First-principles data

Compound & Case & Theory & Remark & Energy change on adsorption of the intact molecule (negative if bound) [eV] \\
\hline
bare W(110) & tetrakis(ethylmethylamido)hafnium adsorbed on a full inhibitor layer of aniline (bound by aniline → C6H6N* + ½ H2; 2.7 per nm²), 1.48 nm² cell & rev-vdW-DF2//r2SCAN+rVV10 & not checked against measurements & -0.88 \\
amorphous HfO$_{2}$ with 6.7 OH per 100 Å² of surface & tetrakis(dimethylamido)hafnium adsorbed on a full inhibitor layer of dichlorodimethylsilane (bound by SiMe2Cl2 + H* → SiC2H6Cl* + HCl; 3.3 per nm²), less one molecule per cell,, simulation cell cross-section 1.19 nm² & rev-vdW-DF2//r2SCAN+rVV10 & not checked against measurements; one patch of a glass that a learned potential made & -0.61 \\